Relaxed structures from a DFT study of CH3CH2O adsorbed on Ru(0001) precovered with 1.9 chd per nm²

They can include metastable forms and reference structures, such as a clean host or a free molecule. Learned potentials proposed many of the starting structures, and made any amorphous part.

A slab (C20H29ORu100), relaxed in rev-vdW-DF2 with the first 50 atoms held:
150
Lattice="13.5531 0 0 -6.7765 11.7373 0 0 0 25" pbc="T T F"
Ru 0 1.565 6
Ru 2.711 1.565 6
Ru 5.421 1.565 6
Ru 8.132 1.565 6
Ru 10.842 1.565 6
Ru -1.355 3.912 6
Ru 1.355 3.912 6
Ru 4.066 3.912 6
Ru 6.777 3.912 6
Ru 9.487 3.912 6
Ru -2.711 6.26 6
Ru 0 6.26 6
Ru 2.711 6.26 6
Ru 5.421 6.26 6
Ru 8.132 6.26 6
Ru -4.066 8.607 6
Ru -1.355 8.607 6
Ru 1.355 8.607 6
Ru 4.066 8.607 6
Ru 6.776 8.607 6
Ru -5.421 10.955 6
Ru -2.711 10.955 6
Ru 0 10.955 6
Ru 2.711 10.955 6
Ru 5.421 10.955 6
Ru 1.355 0.782 8.138
Ru 4.066 0.782 8.138
Ru 6.777 0.782 8.138
Ru 9.487 0.782 8.138
Ru 12.198 0.782 8.138
Ru 0 3.13 8.138
Ru 2.711 3.13 8.138
Ru 5.421 3.13 8.138
Ru 8.132 3.13 8.138
Ru 10.843 3.13 8.138
Ru -1.355 5.477 8.138
Ru 1.355 5.477 8.138
Ru 4.066 5.477 8.138
Ru 6.777 5.477 8.138
Ru 9.487 5.477 8.138
Ru -2.711 7.825 8.138
Ru 0 7.825 8.138
Ru 2.711 7.825 8.138
Ru 5.421 7.825 8.138
Ru 8.132 7.825 8.138
Ru -4.066 10.172 8.138
Ru -1.355 10.172 8.138
Ru 1.355 10.172 8.138
Ru 4.066 10.172 8.138
Ru 6.777 10.172 8.138
Ru 4.065 3.907 10.241
Ru -0.002 1.561 10.251
Ru 2.697 1.57 10.265
Ru 5.434 1.574 10.283
Ru 8.139 1.562 10.257
Ru 10.842 1.585 10.291
Ru -1.343 3.915 10.271
Ru 1.348 3.892 10.3
Ru 6.771 3.904 10.288
Ru 9.493 3.905 10.29
Ru -2.708 6.259 10.258
Ru -0.008 6.271 10.277
Ru 2.719 6.265 10.283
Ru 5.416 6.272 10.262
Ru 8.132 6.26 10.267
Ru -4.074 8.613 10.264
Ru -1.368 8.61 10.259
Ru 1.361 8.613 10.266
Ru 4.065 8.607 10.26
Ru 6.779 8.607 10.277
Ru -5.42 10.961 10.267
Ru -2.716 10.954 10.275
Ru 0.002 10.96 10.278
Ru 2.707 10.96 10.283
Ru 5.417 10.951 10.298
Ru 1.39 0.793 12.32
Ru 4.075 0.763 12.319
Ru 6.774 0.821 12.334
Ru 9.473 0.807 12.328
Ru 12.198 0.762 12.333
Ru 8.107 3.134 12.338
Ru -1.382 5.504 12.347
Ru 1.355 5.472 12.301
Ru 6.788 5.475 12.313
Ru 9.43 5.469 12.307
Ru 5.391 7.804 12.319
Ru -1.349 10.229 12.313
Ru 4.07 10.166 12.337
Ru 6.774 10.165 12.334
Ru 2.739 3.116 12.353
Ru 5.438 3.119 12.379
Ru 10.816 3.171 12.449
Ru 4.086 5.477 12.353
Ru 0.028 7.816 12.361
Ru 2.705 7.768 12.38
Ru 8.089 7.813 12.4
Ru -2.728 7.86 12.367
Ru -4.028 10.197 12.376
Ru 1.37 10.207 12.401
Ru 0.043 3.103 12.477
O 4.045 3.917 13.855
H 12.222 0.515 14.244
C -1.762 4.149 14.341
C 2.053 7.472 14.444
C 0.629 7.928 14.442
C -3.2 8.33 14.446
H 3.762 10.01 14.409
H 6.965 9.967 14.37
C -0.365 3.742 14.514
H -1.982 5.232 14.489
C 9.198 7.454 14.487
C 0.461 9.367 14.479
C -3.534 9.788 14.465
C -0.038 2.352 14.59
C 10.732 3.204 14.623
C 7.856 7.95 14.58
C 1.573 10.271 14.582
H 2.117 6.393 14.69
H 9.362 6.388 14.706
H -0.538 9.763 14.711
H -2.654 10.399 14.728
H 0.97 2.116 14.945
H 9.767 3.635 14.912
H 0.345 4.495 14.872
H 7.108 7.203 14.868
H 1.304 11.288 14.888
C 12.447 1.35 14.995
H -0.114 7.34 15.002
H -2.316 7.986 15.006
C 7.592 9.352 15.094
C 2.906 9.775 15.116
C 4.022 3.895 15.292
H 10.317 1.23 15.388
C 11.122 1.982 15.427
H 3.963 7.9 15.409
C 2.926 8.274 15.415
C -4.684 10.125 15.416
H -4.88 11.21 15.416
H 6.142 4.239 15.513
H 5.147 5.722 15.524
H 4.051 2.835 15.601
H 3.057 4.329 15.614
H 12.85 0.724 15.814
C 5.191 4.673 15.858
H 6.93 9.3 15.98
H 3.174 10.351 16.023
H 2.528 8.12 16.441
H -4.367 9.852 16.445
H 11.216 2.292 16.489
H 5.165 4.649 16.958

A slab (C20H29ORu100), relaxed in rev-vdW-DF2 with the first 50 atoms held:
150
Lattice="13.5531 0 0 -6.7765 11.7373 0 0 0 25" pbc="T T F"
Ru 0 1.565 6
Ru 2.711 1.565 6
Ru 5.421 1.565 6
Ru 8.132 1.565 6
Ru 10.842 1.565 6
Ru -1.355 3.912 6
Ru 1.355 3.912 6
Ru 4.066 3.912 6
Ru 6.777 3.912 6
Ru 9.487 3.912 6
Ru -2.711 6.26 6
Ru 0 6.26 6
Ru 2.711 6.26 6
Ru 5.421 6.26 6
Ru 8.132 6.26 6
Ru -4.066 8.607 6
Ru -1.355 8.607 6
Ru 1.355 8.607 6
Ru 4.066 8.607 6
Ru 6.776 8.607 6
Ru -5.421 10.955 6
Ru -2.711 10.955 6
Ru 0 10.955 6
Ru 2.711 10.955 6
Ru 5.421 10.955 6
Ru 1.355 0.782 8.138
Ru 4.066 0.782 8.138
Ru 6.777 0.782 8.138
Ru 9.487 0.782 8.138
Ru 12.198 0.782 8.138
Ru 0 3.13 8.138
Ru 2.711 3.13 8.138
Ru 5.421 3.13 8.138
Ru 8.132 3.13 8.138
Ru 10.843 3.13 8.138
Ru -1.355 5.477 8.138
Ru 1.355 5.477 8.138
Ru 4.066 5.477 8.138
Ru 6.777 5.477 8.138
Ru 9.487 5.477 8.138
Ru -2.711 7.825 8.138
Ru 0 7.825 8.138
Ru 2.711 7.825 8.138
Ru 5.421 7.825 8.138
Ru 8.132 7.825 8.138
Ru -4.066 10.172 8.138
Ru -1.355 10.172 8.138
Ru 1.355 10.172 8.138
Ru 4.066 10.172 8.138
Ru 6.777 10.172 8.138
Ru 5.412 10.948 10.249
Ru 0.017 1.556 10.276
Ru 2.699 1.562 10.272
Ru 5.442 1.567 10.265
Ru 8.133 1.574 10.25
Ru 10.845 1.569 10.282
Ru -1.362 3.905 10.257
Ru 1.348 3.913 10.263
Ru 4.069 3.921 10.259
Ru 6.788 3.919 10.256
Ru 9.496 3.918 10.264
Ru -2.711 6.248 10.282
Ru -0.008 6.255 10.286
Ru 2.709 6.257 10.279
Ru 5.417 6.262 10.276
Ru 8.133 6.265 10.281
Ru -4.074 8.614 10.27
Ru -1.35 8.607 10.281
Ru 1.352 8.615 10.281
Ru 4.067 8.617 10.257
Ru 6.777 8.618 10.285
Ru -5.42 10.941 10.266
Ru 2.697 10.942 10.289
Ru -2.708 10.962 10.304
Ru -0.005 10.961 10.261
Ru 4.092 0.838 12.308
Ru 9.496 0.808 12.315
Ru 12.194 0.789 12.311
Ru 0.049 3.125 12.307
Ru 8.109 3.147 12.305
Ru 10.86 3.137 12.337
Ru 5.404 3.157 12.337
Ru 1.373 5.476 12.323
Ru 4.066 5.525 12.338
Ru 6.747 5.475 12.322
Ru -2.698 7.845 12.323
Ru 0.031 7.777 12.318
Ru 2.721 7.802 12.329
Ru 5.405 7.797 12.328
Ru 8.088 7.8 12.316
Ru -1.355 10.143 12.349
Ru 4.067 10.139 12.319
Ru 1.37 0.777 12.423
Ru 2.737 3.145 12.351
Ru -1.332 5.453 12.443
Ru 1.348 10.126 12.448
Ru -4.014 10.171 12.356
Ru 6.806 0.817 12.469
Ru 9.459 5.53 12.473
Ru 6.729 10.14 12.481
O 4.127 2.533 13.942
H 9.73 0.871 14.232
H -2.771 8.098 14.242
H 11.997 0.865 14.258
C 0.01 10.472 14.341
C -5.049 11.076 14.317
C -2.378 4.459 14.378
H -3.997 10.709 14.443
C 6.454 0.149 14.506
H 11.387 3.379 14.53
C 9.792 4.885 14.531
H -0.821 9.746 14.493
C 7.443 10.096 14.519
C 1.475 0.736 14.587
C 7.504 1.119 14.574
C -1.302 5.398 14.614
C 9.483 6.282 14.588
C 1.353 10.016 14.62
C 6.087 10.548 14.593
H 5.446 0.398 14.847
H 2.353 1.329 14.842
H 9.052 4.142 14.844
H 7.216 2.113 14.927
H -0.344 4.95 14.904
H 8.473 6.529 14.93
H 1.453 8.963 14.909
H 7.717 9.092 14.857
H 5.359 9.806 14.937
C 12.575 0.242 15.019
C 8.898 0.682 14.992
H 4.196 5.045 15.031
C -2.991 7.268 15
C 4.281 2.9 15.325
C 0.26 1.034 15.436
H 0.041 2.115 15.42
H 2.62 4.287 15.384
C -1.671 6.623 15.425
H -0.855 7.365 15.386
H 3.252 10.619 15.439
C 2.206 10.959 15.441
H 5.358 2.88 15.564
C 3.693 4.262 15.627
H 11.844 0.226 15.849
H 9.245 1.35 15.804
H -3.385 7.895 15.823
H 3.79 2.123 15.941
H 0.502 0.772 16.488
H -1.766 6.311 16.486
H 1.857 10.903 16.494
H 3.827 4.503 16.695

A slab (C20H29ORu100), relaxed in rev-vdW-DF2 with the first 50 atoms held:
150
Lattice="13.5531 0 0 -6.7765 11.7373 0 0 0 25" pbc="T T F"
Ru 0 1.565 6
Ru 2.711 1.565 6
Ru 5.421 1.565 6
Ru 8.132 1.565 6
Ru 10.842 1.565 6
Ru -1.355 3.912 6
Ru 1.355 3.912 6
Ru 4.066 3.912 6
Ru 6.777 3.912 6
Ru 9.487 3.912 6
Ru -2.711 6.26 6
Ru 0 6.26 6
Ru 2.711 6.26 6
Ru 5.421 6.26 6
Ru 8.132 6.26 6
Ru -4.066 8.607 6
Ru -1.355 8.607 6
Ru 1.355 8.607 6
Ru 4.066 8.607 6
Ru 6.776 8.607 6
Ru -5.421 10.955 6
Ru -2.711 10.955 6
Ru 0 10.955 6
Ru 2.711 10.955 6
Ru 5.421 10.955 6
Ru 1.355 0.782 8.138
Ru 4.066 0.782 8.138
Ru 6.777 0.782 8.138
Ru 9.487 0.782 8.138
Ru 12.198 0.782 8.138
Ru 0 3.13 8.138
Ru 2.711 3.13 8.138
Ru 5.421 3.13 8.138
Ru 8.132 3.13 8.138
Ru 10.843 3.13 8.138
Ru -1.355 5.477 8.138
Ru 1.355 5.477 8.138
Ru 4.066 5.477 8.138
Ru 6.777 5.477 8.138
Ru 9.487 5.477 8.138
Ru -2.711 7.825 8.138
Ru 0 7.825 8.138
Ru 2.711 7.825 8.138
Ru 5.421 7.825 8.138
Ru 8.132 7.825 8.138
Ru -4.066 10.172 8.138
Ru -1.355 10.172 8.138
Ru 1.355 10.172 8.138
Ru 4.066 10.172 8.138
Ru 6.777 10.172 8.138
Ru 8.131 1.572 10.249
Ru 6.777 3.922 10.239
Ru 0.021 1.554 10.279
Ru 2.706 1.56 10.282
Ru 5.426 1.568 10.286
Ru 10.847 1.568 10.281
Ru -1.357 3.906 10.26
Ru 1.352 3.913 10.254
Ru 4.065 3.908 10.273
Ru 9.496 3.924 10.263
Ru -2.706 6.25 10.278
Ru -0.01 6.255 10.281
Ru 2.705 6.261 10.282
Ru 5.42 6.27 10.271
Ru 8.129 6.27 10.296
Ru -4.079 8.615 10.274
Ru -1.351 8.61 10.279
Ru 1.351 8.617 10.28
Ru 4.069 8.615 10.262
Ru 6.777 8.616 10.286
Ru -5.42 10.944 10.263
Ru 2.697 10.942 10.29
Ru 5.415 10.95 10.254
Ru -2.712 10.96 10.278
Ru -0.004 10.96 10.26
Ru 4.087 0.847 12.312
Ru 9.498 0.804 12.314
Ru 12.194 0.79 12.315
Ru 0.053 3.13 12.311
Ru 2.711 3.146 12.328
Ru 8.148 3.123 12.284
Ru 10.861 3.131 12.338
Ru 1.369 5.472 12.33
Ru 4.011 5.508 12.319
Ru 0.026 7.783 12.315
Ru 2.717 7.811 12.331
Ru 5.397 7.814 12.33
Ru 8.085 7.808 12.325
Ru -2.699 7.853 12.322
Ru 4.067 10.136 12.321
Ru -4.017 10.191 12.346
Ru -1.362 10.155 12.342
Ru 5.428 3.179 12.362
Ru -1.333 5.457 12.433
Ru 6.724 5.459 12.363
Ru 9.473 5.538 12.446
Ru 1.403 0.791 12.451
Ru 6.786 0.824 12.456
Ru 1.341 10.135 12.451
Ru 6.732 10.149 12.487
O 6.237 4.228 14.058
H 9.677 0.925 14.244
H 12.014 0.914 14.247
H -2.693 8.138 14.223
C -0.035 10.515 14.338
C -4.997 11.183 14.343
C -2.487 4.479 14.37
C 6.403 0.192 14.499
H 11.23 3.386 14.512
C 9.703 4.963 14.52
C 9.469 6.377 14.542
H -0.864 9.786 14.487
C 7.502 10.185 14.521
H -3.949 10.827 14.48
C 1.508 0.839 14.621
C 7.451 1.166 14.56
C -1.369 5.365 14.605
C 1.308 10.063 14.625
C 6.139 10.608 14.602
H 4.417 5.017 14.731
H 5.394 0.446 14.839
H 8.919 4.262 14.825
H 2.374 1.448 14.905
H 7.155 2.169 14.88
H -0.434 4.871 14.897
H 8.468 6.682 14.862
H 1.407 9.011 14.917
H 7.792 9.19 14.873
C 12.601 0.301 15.011
C 8.842 0.731 14.997
C -2.966 7.312 14.97
H 5.428 9.858 14.963
C 5.388 4.646 15.134
H 6.212 6.623 15.343
C 0.267 1.121 15.438
H 0.027 2.198 15.404
C -1.684 6.607 15.412
H -0.833 7.309 15.379
C 2.154 11.009 15.449
H 3.202 10.673 15.451
H 5.16 3.75 15.744
H 11.862 0.278 15.834
H 9.177 1.401 15.813
H -3.347 7.954 15.787
C 6.046 5.728 15.966
H 7.012 5.387 16.37
H 0.493 0.88 16.497
H -1.805 6.303 16.473
H 1.801 10.952 16.5
H 5.394 6.008 16.808

A slab (C20H29ORu100), relaxed in rev-vdW-DF2 with the first 50 atoms held:
150
Lattice="13.5531 0 0 -6.7765 11.7373 0 0 0 25" pbc="T T F"
Ru 0 1.565 6
Ru 2.711 1.565 6
Ru 5.421 1.565 6
Ru 8.132 1.565 6
Ru 10.842 1.565 6
Ru -1.355 3.912 6
Ru 1.355 3.912 6
Ru 4.066 3.912 6
Ru 6.777 3.912 6
Ru 9.487 3.912 6
Ru -2.711 6.26 6
Ru 0 6.26 6
Ru 2.711 6.26 6
Ru 5.421 6.26 6
Ru 8.132 6.26 6
Ru -4.066 8.607 6
Ru -1.355 8.607 6
Ru 1.355 8.607 6
Ru 4.066 8.607 6
Ru 6.776 8.607 6
Ru -5.421 10.955 6
Ru -2.711 10.955 6
Ru 0 10.955 6
Ru 2.711 10.955 6
Ru 5.421 10.955 6
Ru 1.355 0.782 8.138
Ru 4.066 0.782 8.138
Ru 6.777 0.782 8.138
Ru 9.487 0.782 8.138
Ru 12.198 0.782 8.138
Ru 0 3.13 8.138
Ru 2.711 3.13 8.138
Ru 5.421 3.13 8.138
Ru 8.132 3.13 8.138
Ru 10.843 3.13 8.138
Ru -1.355 5.477 8.138
Ru 1.355 5.477 8.138
Ru 4.066 5.477 8.138
Ru 6.777 5.477 8.138
Ru 9.487 5.477 8.138
Ru -2.711 7.825 8.138
Ru 0 7.825 8.138
Ru 2.711 7.825 8.138
Ru 5.421 7.825 8.138
Ru 8.132 7.825 8.138
Ru -4.066 10.172 8.138
Ru -1.355 10.172 8.138
Ru 1.355 10.172 8.138
Ru 4.066 10.172 8.138
Ru 6.777 10.172 8.138
Ru 8.122 1.563 10.243
Ru 0.006 1.573 10.252
Ru 2.716 1.573 10.262
Ru 5.417 1.561 10.259
Ru 10.85 1.568 10.265
Ru -1.357 3.917 10.282
Ru 1.36 3.917 10.282
Ru 4.063 3.9 10.283
Ru 6.766 3.91 10.293
Ru 9.489 3.914 10.27
Ru -2.709 6.265 10.262
Ru -0.002 6.27 10.288
Ru 2.701 6.268 10.27
Ru 5.429 6.263 10.283
Ru 8.127 6.266 10.281
Ru -4.082 8.6 10.289
Ru -1.361 8.601 10.252
Ru 1.355 8.595 10.264
Ru 4.071 8.609 10.278
Ru 6.772 8.617 10.26
Ru 0.022 10.945 10.277
Ru 2.707 10.946 10.294
Ru -5.421 10.961 10.253
Ru -2.709 10.958 10.282
Ru 5.431 10.956 10.268
Ru 1.333 0.803 12.307
Ru 4.087 0.787 12.339
Ru 6.784 0.759 12.305
Ru 9.51 0.807 12.335
Ru 12.23 0.796 12.316
Ru -0.032 3.127 12.328
Ru 8.161 3.122 12.343
Ru 6.801 5.442 12.317
Ru -1.373 5.456 12.335
Ru 1.316 5.458 12.318
Ru 4.08 5.505 12.322
Ru 9.505 5.497 12.324
Ru -2.71 7.793 12.32
Ru 2.762 7.84 12.346
Ru 5.42 7.807 12.345
Ru -4.058 10.199 12.317
Ru -1.358 10.182 12.314
Ru 4.103 10.227 12.306
Ru 5.445 3.113 12.43
Ru 10.84 3.127 12.368
Ru 1.402 10.18 12.442
Ru 2.679 3.185 12.474
Ru -0.044 7.801 12.484
Ru 8.124 7.784 12.454
Ru 6.778 10.236 12.496
O 9.489 2.334 13.887
H 4.029 5.762 14.238
H -3.876 10.312 14.248
C 6.773 8.129 14.348
C 1.783 8.824 14.33
H -1.534 10.292 14.259
C 4.329 2.114 14.377
H 4.516 1.027 14.523
C 2.96 2.57 14.541
H 5.953 7.394 14.502
C 0.73 7.827 14.516
H 2.832 8.467 14.462
C 6.422 9.538 14.525
C 5.433 3.024 14.598
C 2.689 3.975 14.581
C 8.123 7.688 14.626
C -0.632 8.252 14.603
C 1.517 10.219 14.609
C 7.456 10.522 14.608
H 2.202 1.845 14.852
H 6.375 2.543 14.894
H 1.683 4.253 14.914
H 8.231 6.637 14.919
H 1.02 6.83 14.862
H 5.412 9.773 14.875
H 2.39 10.821 14.891
C 3.792 4.934 14.993
H -1.342 7.502 14.964
C -0.942 9.682 15.019
C -4.695 10.099 15.015
H -6.405 11.507 14.972
C 9.491 2.336 15.317
C 5.098 4.257 15.414
H 5.929 4.982 15.37
H -3.532 8.312 15.432
C -4.585 8.636 15.448
C 0.281 10.502 15.435
H 0.036 11.578 15.401
H 8.425 4.204 15.504
H 10.202 4.367 15.497
H 10.433 1.862 15.649
H 8.647 1.704 15.654
H 3.415 5.567 15.819
H -4.351 10.762 15.833
C 9.365 3.747 15.854
H -1.671 9.657 15.851
H 5 3.948 16.476
H -4.922 8.563 16.503
H 0.514 10.264 16.494
H 9.368 3.74 16.955
